Task: estimate the PBEsol result for a vanadium substitutional on tin in SnSi2Ge3 in P3m1 (1-in-4 replacement) (remark: doubtful: it includes the strain energy of another functional's geometry).
Answer: substitution energy E_sub 1.57 eV

Task: estimate the PBEsol result for Pt substituting for Ru in marcasite-type RuSb2 in Pnnm (1 in 8).
Answer: unit-cell parameter a 5.922 Å, lattice parameter b 6.653 Å, length of lattice vector c 3.238 Å, ⟨dNN⟩ (dopant site, 6-fold coordination) 2.674 Å and relative change in volume per atom 1.250 %